Q: What does transition-state theory on ωB97M-V//r2SCAN+rVV10 give for the reaction Ru(tmm)(CO)3 → Ru(tmm)(CO)2* + CO (Ru(tmm)(CO)3 = tricarbonyl(trimethylenemethane)ruthenium) on Si(110), with one H on each top Si atom (1.25 nm² cell, gas at 10 Pa) (remark: not checked against measurements)?
A: The base-10 logarithm of the product desorption rate constant in s⁻¹ at 250 °C is 12.9.